Computed values

crystal	space group	functional	orbital moment mL of the most magnetic atom calculated with r²SCAN [μB]
Fe3Co4Al	P4/mmm	r2SCAN with spin-orbit coupling in second variation	0.043
Nb2FeB2	P4/mbm	r2SCAN with spin-orbit coupling in second variation	0.048
tetragonal triiron boride	I-4	r2SCAN with spin-orbit coupling in second variation	0.047
Fe7Ga	I4/mmm	r2SCAN with spin-orbit coupling in second variation	0.045